AlPt6Y2 in C2/m, under biaxial strain of -0.75% in the (001) plane
functional: r²SCAN
a: 9.528 Å
unit-cell parameter b: 5.538 Å
cell length c: 6.285 Å
crystallographic density D_x: 14.20 g/cm³
average distance from each atom to its closest neighbor: 2.584 Å
shortest Y–neighbor distance in the first coordination shell: 2.948 Å

ZnCdPbSe3 in P3m1
functional: HSE
a: 4.243 Å
cell length c: 11.54 Å
crystallographic density D_x: 5.740 g/cm³
average distance from each atom to its closest neighbor: 2.629 Å